Simulation summary

SevenNet-l3i5 (machine-learned potential) predicts that VZrCN (R-3m) has an elastic constant C44 of 160.8 GPa, a Poisson's ratio (Hill average) of 0.277, a longitudinal speed of sound in a polycrystal of 8.102 km/s, a transverse speed of sound in a polycrystal of 4.502 km/s and an elastic Debye temperature of 677.0 K. PET-MAD-S 1.6 (machine-learned potential) predicts that La2Sc2Sn2N (I4/mmm) has an elastic constant C44 of 25.16 GPa, a Poisson's ratio (Hill average) of 0.238, a longitudinal speed of sound in a polycrystal of 4.246 km/s, a transverse speed of sound in a polycrystal of 2.489 km/s and an elastic Debye temperature of 281.9 K.